* monoclinic Ba2LaTaO6 (#12): HSE cell parameter a 10.51 angstrom, lattice constant b 6.088 angstrom, lattice parameter c 6.149 angstrom, angle β between the conventional lattice vectors a and c 125.1 deg
* trigonal Hf3NbC2Si2 (#156), neutral niobium on the hafnium site (Nb_{Hf}) (site 1 of 3), 32-site supercell: optB88-vdW density of electronic states g(E) within roughly 0.4 eV on either side of the Fermi level 0.398 states/eV per atom
* monoclinic Ni3RuCo4Si3Ge (#6): r²SCAN density of electronic states g(E) within roughly 0.4 eV on either side of the Fermi level 0.515 states/eV per atom, spin polarization near E_F -27.78 %, maximum spin magnetic moment on a single atom 1.355 μ_B, energy of mixing ΔE_mix (reference states: Ru4Co4Si3Ge and Ni4Co4Si3Ge, both in space group Pm) -20.78 meV per atom
* orthorhombic In3Se2S2 (#74): rSCAN (remark: doubtful: it includes the strain energy of another functional's geometry) energy of mixing ΔE_mix (reference states: In3S4 and In3Se4, both in space group Fd-3m) 5.772 meV per atom
* rhombohedral PtTe (#166), tungsten replacing platinum (W_{Pt}), 1 out of 14: OFR2 (remark: doubtful: it includes the strain energy of another functional's geometry) ΔE_sub 1.8 eV
* tetragonal Ir4Rh3 (#139), (0 0 1) facet, 13.3 Å thin film: GGA-PBEsol density of electronic states g(E) within roughly 0.2 eV on either side of the Fermi level 1.058 states/eV per atom
* monoclinic Pt2S3Se (#8), two-dimensional (2D) nanosheet, 2-layer stack: optB88-vdW theoretical band gap E_g 0.9 eV
* tetragonal Zr3Pd2Zn (#99), neutral zinc vacancy (V_{Zn}), 24-site supercell: GGA-PBEsol density of electronic states g(E) within roughly 0.4 eV on either side of the Fermi level 0.850 states/eV per atom